{"compound": "Si(100)-(2×1), with one H on each dimer atom, then modified (added HF: 1.7 per nm²)", "system": "recoil ejection of H from the surface, kick along the outward normal to the H atom, which has 1 H-Si bond to the surface and is outermost, 1.18 nm² cell at 0 K, one trajectory after a recoil of 3.699 eV", "method": "r²SCAN molecular dynamics", "increase in potential energy at t = 2.14 fs [eV]": 1.13, "increase in potential energy at t = 4.97 fs [eV]": 2.51, "increase in potential energy at t = 9.26 fs [eV]": 3.13, "increase in potential energy at t = 15.42 fs [eV]": 3.38}